PET-OMat, anharmonic (SCPH), on a structure that the potential relaxed and DFT didn't predicts that CoPt (I4_1/amd, no. 141) (temperature: 600) has a lowest static frequency in the superlattice at 600 K by SCPH in a learned potential of 30 cm⁻¹, a static frequency of the softest mode that doubles the cell at 600 K by SCPH in a learned potential of 64 cm⁻¹, a static frequency of the lowest optical mode at Γ at 600 K by SCPH in a learned potential of 121 cm⁻¹, an anharmonicity σ, with zero-point motion, at 600 K by SCPH in a learned potential of 0.32, a volume at 600 K by SCPH in a learned potential of 13.80 Å³ per atom and a vibrational free energy at 600 K by SCPH in a learned potential of -173.8 meV per atom.